Calculated properties

ordered Hf0.5Zr0.5O2 in Pc, W_Hf–H_i pair, polar orthorhombic phase, Hf and Zr in alternate (001) planes, charge -2, spin 1/2, about C1 symmetry, nucleus: Zr with 7 O at 2.05 to 2.22 Å, 3.44 Å from the atom with the most spin | PBEsol on HSE06 geometries (remark: hardly checked against measurements for such a metal; the isotropic part is numerically unsure by about 3 MHz; the isotropic part lacks core polarization) | isotropic ⁹¹Zr hyperfine coupling a -12.0 MHz
CH3C(CH)CH on the θ-CuAl2(101) surface terminated by Al and Cu | rev-vdW-DF2 (remark: this method missed its lab check; the surface itself rearranges) | formation energy (against CH4(g) and H2(g)) 4.07 eV
a Si dangling bond (backed by two O and one Si) near the interface of SiO2 on Si(111), 1.4 Å into the amorphous SiO2 from interface 1, total charge 0, reaction: Si-H → H in one of that atom's back bonds | RPBE (remark: one path at one site in one model; the same calculation in HSE06 missed its lab check) | forward barrier 2.46 eV | reverse barrier 0.59 eV | reaction energy (final less initial state) 1.86 eV
Mg and Hf co-doped wurtzite Al0.75Sc0.25N (4.17% and 4.17% of cation sites, respectively), stress-free, one quasi-random Al32Sc12Hf2Mg2N48 cell, uniform polarization reversal through the layered hexagonal structure | PBEsol (remark: not checked against measurements) | switching barrier 59.4 meV per formula unit | energy of the reversed state relative to the start, with the dopants left in place 10.4 meV per formula unit | spontaneous polarization (half the charge switched along c) 109.8 μC/cm²
vapor-phase conversion of TiI4 to Ti(CH3C(O)O)I3 by protonolysis with CH3C(O)OH (byproduct HI) | ωB97X-D3(BJ) | reaction entropy at 298 K and 1 bar -2.8 J/(mol K) | zero-point contribution to the reaction enthalpy -15.4 kJ/mol
hexagonal boron nitride, Si_B–v_B pair, at the measured lattice, charge 0, atom: B with 2 N at 1.41 to 1.44 Å and 1 Si at 2.00 Å, 2.0 Å from the defect | r2SCAN ΔSCF (remark: such values missed their lab check, which had only other elements) | core-level B 1s binding-energy shift (relative to the perfect crystal) -1.37 eV | initial-state part of the B 1s shift (relative to the perfect crystal) -0.69 eV | final-state (screening) part of the B 1s shift (relative to the perfect crystal) -0.68 eV
hydroxylated ZrO2(-111) of the monoclinic phase, with 4.5 bridging OH groups per nm², reaction O-Zr(NMe2)3* → O-ZrH(NMe2)2* + MeN=CH2 (β-hydride elimination; following O-H* + Zr(NMe2)4 → O-Zr(NMe2)3* + HNMe2; the grafted Zr is bonded to two O of the surface), 1.33 nm² cell | r2SCAN+rVV10 | highest occupied level of the slab (after the step, with any gaseous product gone, relative to vacuum) -5.98 eV | lowest unoccupied level of the slab (after the step, with any gaseous product gone, relative to vacuum) -2.46 eV | change in the cell's outward dipole (after the step, with any gaseous product gone, from the surface before the step) -0.42 e Å
amorphous In-Ga mixed oxide with a molar In-to-Ga ratio of 1:2, O atom (bonded to 3 Ga at 1.87 Å), defect-free, quenched sample 7 | LAK on r2SCAN geometries (remark: such values missed their lab check; a learned potential made the glass) | quadrupole coupling C_Q of ¹⁷O 5.96 MHz
a-InGaZnO (In:Ga:Zn = 5:1:3), O atom (bonded to 2 In and 2 Zn; 3.67 Å from the defect) at an O vacancy (charge 0; the missing O was bonded to 2 In and 2 Zn; nearest metals Zn at 1.5 Å, In at 1.9 Å, In at 2.0 Å, Zn at 2.9 Å and Zn at 3.5 Å) | r2SCAN (remark: not checked against measurements; a learned potential made the glass; the structure isn't a minimum in HSE06; with the core hole its sign may differ) | initial-state O 1s binding-energy shift (relative to its element's mean in the defect-free film) -0.07 eV | initial-state O 1s binding-energy shift (relative to the same atom without the defect) 0.02 eV
tetragonal (P42/nmc) HfO2 with Ca on 6.25% of the cation sites and Ta on 12.5% of the cation sites, stress-free, one quasi-random Hf26Ta4Ca2O64 cell | LDA (remark: not checked against measurements; the tetragonal cell is distorted, and is tetragonal only on average) | shortest edge of the pseudocubic cell 5.021 Å | middle edge of the pseudocubic cell 5.022 Å | longest edge of the pseudocubic cell 5.110 Å
wurtzite ZnO with Be on 8.33% of the cation sites, (0001) film at +3% biaxial strain, one quasi-random Zn44Be4O48 cell | r2SCAN+rVV10 (remark: not checked against measurements) | lattice constant a 3.274 Å | lattice constant c 4.959 Å
reaction AlCl3* → AlCl2* + Cl* on Al-terminated RuAl(100) precovered with 2.5 Me-amd per nm², 1.61 nm² cell, Me-amd: N,N'-dimethylacetamidinate | RPBE//rev-vdW-DF2 (remark: the layer rearranges into a higher form than its reference, and a lower one may exist; the barrier may be too high, as the path starts above the reactants' lowest state; the saddle has no imaginary mode on a rigid slab) | activation barrier from the adsorbed reactant 0.59 eV
carbon in Fd-3m, Be_C–v_C pair, charge +1, spin 1/2, about Cs symmetry, nucleus: C with 4 C at 1.53 to 1.56 Å, 5.97 Å from the atom with the most spin, mean of 2 alike | HSE06 (remark: may not be the lowest state of this charge) | principal ¹³C hyperfine value (smallest in size) 10.5 MHz | principal ¹³C hyperfine value (middle in size) 10.6 MHz | principal ¹³C hyperfine value (largest in size) 17.8 MHz | core-polarization part of the isotropic ¹³C hyperfine coupling -2.20 MHz
amorphous Ga-Zn oxide (Ga:Zn = 1:2), Zn atom (bonded to 4 O; 2.75 Å from the defect) at interstitial H (charge -1; as H on metal; nearest metals Zn at 1.7 Å, Ga at 1.7 Å, Ga at 2.7 Å, Zn at 2.8 Å and Zn at 3.1 Å) | r2SCAN (remark: not checked against measurements; a learned potential made the glass; usually not the lowest form at this charge; without the cell's charged background, about 0.2 eV higher per unit of positive charge; with the core hole its sign may differ) | initial-state Zn 1s binding-energy shift (relative to its element's mean in the defect-free film) -0.11 eV | initial-state Zn 1s binding-energy shift (relative to the same atom without the defect) 0.17 eV
H-covered Ru(0001) (θ = 1 ML, fcc sites), surface Ru atom (bonded to H and 12 Ru; 2.1 Å below the adsorbate-free surface's top heavy atom; one of 3 alike) beside intact adsorbed SiH3(NMe2), coverage 0.99 per nm² | r2SCAN+rVV10 | bond length Ru-H 2.00 Å | shortest bond length Ru-Ru 2.62 Å | longest bond length Ru-Ru 2.83 Å
vacuum-separated Hf0.5Zr0.5O2 (111) slab containing 6 cation planes and constructed from the non-centrosymmetric orthorhombic structure (space group Pca2_1), polar axis c, Hf and Zr in alternate planes, with 1 × (OH⁻ added on the positive face and H⁺ added on the negative face), doped with 1 Sr for Hf and 1 O vacancy per 45 Å² cell, dopants in the middle layers | one-shot HSE06 on r2SCAN+rVV10 orbitals and geometries (remark: not checked against measurements; the doped film is only metastable; sensitive to the arrangement of H; the k-mesh can miss a band edge) | ionisation energy (polarization's positive face) 7.36 eV | ionisation energy (polarization's negative face) 5.66 eV | electron affinity (polarization's positive face) 2.71 eV | electron affinity (polarization's negative face) 1.02 eV | theoretical band gap (counting any surface states) 4.64 eV
a-InGaZnO (In:Ga:Zn = 2:1:1), In atom (bonded to 5 O; 3.89 Å from the defect) at an O vacancy holding two H (charge 0; as two H on metals; the missing O was bonded to 1 In, 2 Ga and 1 Zn; nearest metals Ga at 1.7 Å, Zn at 1.8 Å, In at 2.2 Å, Ga at 3.1 Å and In at 3.7 Å) | LAK on r2SCAN geometries (remark: such values missed their lab check, which had only other elements; a learned potential made the glass) | quadrupole coupling C_Q of ¹¹⁵In -190 MHz
gaseous MoCp2Br2, name: dibromobis(cyclopentadienyl)molybdenum | binary-encounter-Bethe (BEB) theory on G0W0 levels//ωB97X-D3(BJ) (remark: not checked against measurements) | peak total electron-impact ionization cross section 40.1 Å² | electron energy at the peak of the ionization cross section 65 eV
interstitial O near the interface of amorphous HfO2 on amorphous In2O3, 3.0 Å into the amorphous HfO2 from interface 2, bonded to 3 Hf + 1 O at charge 0, bonded to 3 Hf at charge -2 | TASK (remark: one site in one model; the same calculation in HSE06 missed its lab check) | transition level above valence band of amorphous In2O3 (0/-2) 1.11 eV
polar orthorhombic hafnium oxide in Pca21, Ta_Hf–H_i pair, charge -1, spin 1/2, about C1 symmetry, nucleus: O with 3 Hf at 2.08 to 2.45 Å, 1 H at 2.09 Å and 1 Ta at 2.20 Å, 2.2 Å from the atom with the most spin | r2SCAN on HSE06 geometries (remark: the electron may be partly the host's own) | quadrupole coupling eQVzz/h of ¹⁷O -1.58 MHz | net spin on the atom (in its Voronoi cell) 0.041 electrons
amorphous In-Zn mixed oxide with a molar In-to-Zn ratio of 2:1, Zn atom (bonded to 5 O; 2.36 Å from the defect) at interstitial H (charge -1; as a hydroxyl; nearest metals Zn at 2.4 Å, Zn at 2.5 Å, Zn at 2.5 Å, Zn at 2.6 Å and In at 3.0 Å) | r2SCAN (remark: not checked against measurements; a learned potential made the glass; it may ionize in a larger cell; metals trap two of the electrons, and in HSE06 such forms are almost never as stable as charge +1; without the cell's charged background, about 0.2 eV higher per unit of positive charge; with the core hole its sign may differ) | initial-state Zn 1s binding-energy shift (relative to its element's mean in the defect-free film) -0.20 eV | initial-state Zn 1s binding-energy shift (relative to the same atom without the defect) -0.01 eV
amorphous In-Ga mixed oxide with a molar In-to-Ga ratio of 3:1, O atom (neighbours Ga at 1.86 Å (which has 4 O), Ga at 2.09 Å (6 O), In at 2.19 Å (6 O), In at 2.40 Å (6 O)), defect-free, quenched sample 6, rearranged to a lower form, 1 eV broadening, energy scale calibrated to ZnO's measured peak | LAK with a full core hole on r2SCAN geometries (remark: such values missed their lab check; a learned potential made the glass) | peak energy of the O K-edge absorption (5th of 6 peaks) 541.7 eV | peak energy of the O K-edge absorption (6th of 6 peaks) 546.4 eV
a-InGaZnO (In:Ga:Zn = 3:1:1), O atom (bonded to 3 In and 1 Zn; 3.87 Å from the defect) at interstitial H (charge +1; as a hydroxyl; nearest metals In at 2.6 Å, In at 2.6 Å, In at 2.6 Å, Ga at 2.7 Å and In at 2.8 Å) | LAK on r2SCAN geometries (remark: such values missed their lab check; a learned potential made the glass; includes a lasting rearrangement of the glass) | quadrupole coupling C_Q of ¹⁷O 2.80 MHz
loss of H⁺ and H2O from [Hf(C4H4O6)(H2O)6]²⁺ to give [Hf(C4H3O6)(H2O)5]⁺ in aqueous solution, ligand, in any protonation state: L-tartrate | ωB97M-V/SMD//B3LYP-D4 with 12 explicit outer waters (remark: this method missed its lab check; the method's mean absolute error on like measurements is 1.6 log units) | pKa at 25 °C -2.7 | standard Gibbs energy of reaction at 25 °C -15.2 kJ/mol
H-elimination step cyclo[CH(O)CH2CH2CHCHCH2CH2CH]* → cyclo[CCH(O)CH2CH2CHCHCH2CH2]* + H* on an Ir(100) slab | harmonic transition-state theory on RPBE//rev-vdW-DF2 (remark: no saddle was found on the path) | log10 of the forward rate constant in s⁻¹ (200 °C) 13.0 | log10 of the forward rate constant in s⁻¹ (300 °C) 13.1 | log10 of the forward rate constant in s⁻¹ (400 °C) 13.1 | log10 of the backward rate constant in s⁻¹ (300 °C, per site at unit coverages) 5.0
surface decomposition of SiICH3* to SiCH3* + I* on the Si termination of Mo5Si3(110) | harmonic transition-state theory on optB88-vdW//rev-vdW-DF2 (remark: the same calculation in rev-vdW-DF2 missed its lab check on barriers) | log10 of the forward rate constant in s⁻¹ (200 °C) 9.6 | log10 of the forward rate constant in s⁻¹ (300 °C) 10.1 | log10 of the forward rate constant in s⁻¹ (400 °C) 10.4 | log10 of the backward rate constant in s⁻¹ (300 °C, per site at unit coverages) 4.4
4H-silicon carbide, F_C–v_C pair, on the hexagonal site of C and the quasi-cubic site of C, net spin 0 μB at charge +1 and 1 μB at charge 0, in a metastable form at charge 0 | DD-r2SCAN + one-dimensional multiphonon theory with HSE06 coupling (remark: it has rearranged away from the named sites; from an extrapolated curve; such values missed their lab check badly, and real capture can be far faster) | direct multiphonon capture cross-section at 300 K (electron capture at charge +1) 1.6e-15 cm²
wurtzite aluminum nitride, point defect W_Al, charge +2, 1 unpaired electron | r2SCAN (remark: the force constants are rough) | stretching force constant between W and N (the 2 nearest N) 16.8 eV/Å² | stretching force constant between W and N (the 3rd nearest N) 18.1 eV/Å² | stretching force constant between W and N (the 4th nearest N) 14.9 eV/Å²
gaseous isobutane, C atom (bonded to H and 3 C), isolated molecule | CCSD(T) with a fixed core hole on r2SCAN+rVV10 geometries | core-level C 1s binding-energy shift (relative to C bonded to 4 H in gaseous CH4) -0.26 eV
amorphous In-Ga mixed oxide with a molar In-to-Ga ratio of 1:5, In atom (neighbours O at 2.12, 2.15, 2.16, 2.20, 2.22 and 2.26 Å; nearest metal Ga at 3.09 Å; 4.85 Å from the defect) at an O vacancy holding one H (charge 0; as H on metal; the missing O was bonded to 1 In and 2 Ga; nearest metals Ga at 1.9 Å, In at 2.2 Å, Ga at 2.3 Å, Ga at 3.1 Å and Ga at 3.5 Å) | HSE06 on r2SCAN geometries (remark: a learned potential made the glass; this form is never the stable one in HSE06) | net s spin on the atom (in its PAW sphere) 0.003 electrons | net p spin on the atom (in its PAW sphere) 0.002 electrons | net d spin on the atom (in its PAW sphere) 0.001 electrons
magnesium oxide in Fm-3m, point defect S_i, in the lowest form on its migration path | HSE06 (remark: a rival form or path lies close; not checked against measurements) | lowest principal value of the elastic dipole (positive if it expands the crystal) (charge +2, Fermi level at the valence band top) 19.4 eV | middle principal value of the elastic dipole (positive if it expands the crystal) (charge +2, Fermi level at the valence band top) 34.9 eV | highest principal value of the elastic dipole (positive if it expands the crystal) (charge +2, Fermi level at the valence band top) 39.6 eV
bare Ta(110), surface Ta atom (bonded to 10 Ta, and to 2 F of the adsorbate; 0.3 Å above the adsorbate-free surface's top heavy atom; one of 2 alike) beside reacted MoF6 (split into F4Mo (on Ta) and 2 × F (on Ta)), coverage 0.81 per nm² | r2SCAN ΔSCF on r2SCAN+rVV10 geometries (remark: its lab check passed, but had no case like this; other products may be lower) | core-level Ta 4f7/2 binding energy (from the Fermi level, calibrated to one measured line) 22.78 eV | core-level Ta 4f7/2 binding-energy shift (relative to the substrate's own line) 1.22 eV | initial-state part of the Ta 4f7/2 shift (relative to the substrate's own line) 1.30 eV | final-state (screening) part of the Ta 4f7/2 shift (relative to the substrate's own line) -0.08 eV